| formula | space group | case | theory | result |
|---|---|---|---|---|
| TaNb3O8 | Cmmm | (010) surface, 7.0 Å film | GGA-PBE | density of states within about 0.2 eV of the Fermi energy 0.588 states/eV per atom |
| (010)-oriented GaAlSb2 surface | Cm, monoclinic | t_film = 5.5 Å | GGA-PBEsol | density of states within about 0.2 eV of the Fermi energy 0.358 states/eV per atom |
| (001)-oriented beta-cobalt surface | - | t_film = 8.7 Å | revPBE | density of states within about 0.2 eV of the Fermi energy 1.121 states/eV per atom; spin polarization near E_F -75.39 %; highest spin magnetic moment among all atomic sites 1.855 μB |
| InGaSbAs | P3m1, trigonal | - | GGA-PBEsol | density of states within about 0.2 eV of the Fermi energy 0.107 states/eV per atom |